First-principles data

* CCCC adsorbed on Ni-terminated δ-Ni2Si(100) (axes b < a < c): rev-vdW-DF2 Bader net charge Q_ads -1.27 e, ΔΦ_ads at an area of 1.05 nm² per adsorbate 0.35 eV, maximum harmonic vibrational wavenumber of the adsorbate 1825 cm-1
* Ga₂O₃ in the amorphous state, Ga atom (neighbours O at 1.88, 1.92 and 1.93 Å; nearest metal Ga at 3.06 Å; 1.87 Å from the defect) with the most spin in its sphere at an O vacancy (charge +1; the missing O was bonded to 3 Ga; nearest metals Ga at 1.9 Å, Ga at 2.4 Å, Ga at 3.0 Å, Ga at 3.2 Å and Ga at 3.7 Å): LAK on r2SCAN geometries (remark: not checked against measurements; a learned potential made the glass; the isotropic part lacks core polarization; this form is never the stable one in HSE06) isotropic hyperfine parameter for ⁶⁹Ga 4054 MHz, smallest-magnitude ⁶⁹Ga A-tensor principal value 3970 MHz, ⁶⁹Ga hyperfine coupling A_yy (intermediate-magnitude principal value) 3973 MHz, ⁶⁹Ga hyperfine coupling A_zz (largest-magnitude principal value) 4218 MHz
* uncovered (111) face of rhodium, O atom (bonded to C; O-C 1.19 Å) of intact adsorbed dicobalt hexacarbonyl tert-butylacetylene, coverage 1.01 × 10¹⁴ cm⁻²: r2SCAN ΔSCF on r2SCAN+rVV10 geometries (remark: its lab check passed, but had no case like this; at best metastable, as a reacted form is lower) O 1s core-electron binding energy (CEBE) from E_F on a scale anchored to one measured line 531.26 eV
* gaseous SiO(OH), name: hydroxooxosilicon: r2SCAN-D4//ωB97X-D3(BJ) (remark: not checked against measurements) ionisation energy (vertical) 10.31 eV, adiabatic ionisation potential (AIP) 9.28 eV, EA_v 1.96 eV, adiabatic electron affinity EA_ad 2.32 eV, anion vertical detachment energy 2.65 eV
* perovskite-phase SrTiO₃ with Ta occupying 1 of the Ti sites and N occupying 1 of the O sites in 8 formula units, most stable arrangement identified, P1 cell fully relaxed at 0 GPa: HSE06 on r2SCAN+rVV10 geometries (remark: not checked against measurements) theoretical E_gap 3.05 eV
* a-HfO₂ (6.7 OH/nm²), reaction Hf(NMe2)4 → HfC8H24N4(H)* (in which the surface's O-H bond parts, with what it took from the surface in brackets; Hf(NMe2)4 = tetrakis(dimethylamido)hafnium) at a full inhibitor layer of (diethylamino)trimethylsilane (bound by SiMe3(NEt2) + H* → SiC3H9* + C4H11N; 2.5 per nm²), less one molecule per cell,, 1.19 nm² of surface per supercell: HSE06-D3(BJ)//r2SCAN+rVV10 (remark: not checked against measurements; one patch of a glass that a learned potential made) saddle-point energy relative to the isolated reactants -0.80 eV, activation energy from the adsorbed state 0.45 eV, TS energy on the inhibited surface relative to that on the uninhibited surface, each at its best site 1.68 eV
* α-cristobalite SiO₂(101) surface with 4.9 single silanol groups per nm², surface O atom (bonded to Si, and to Si of the adsorbate; 0.1 Å above the adsorbate-free surface's top heavy atom) beside the adsorbed product of the step O-Si(SiCl3)Cl2* + H2O → O-Si(SiCl3)Cl(OH)* + HCl (earlier: Si2Cl6 binds at O-H and loses Cl as HCl; SiCl3 = trichlorosilyl), coverage 0.61 × 10¹⁴ cm⁻²: r2SCAN on r2SCAN+rVV10 geometries (remark: the product may have lower forms) O Bader charge (ground state) -1.62 e, Bader charge on O in the core-hole state, including the charge of the hole -0.91 e
* interstitial hydrogen in an m-HfO₂(001) stack contacted on both sides by TaN(001) electrodes, within the electrode, d = 3.3 Å from interface 1, 7.5×10¹³ cm^-2: r2SCAN meta-GGA (remark: one site in one model; includes a wider rearrangement of the stack; only its sign was checked against measurements) shift in electron barrier height (positive if the EWF increases) 0.00 eV